Simulation summary

ScZn2 (P63/mmc), neutral Sc-on-Zn antisite (12-fold site), 36-atom cell / vdW-DF3-opt2 / DOS within ~0.4 eV of E$_F$: 0.882 states/eV per atom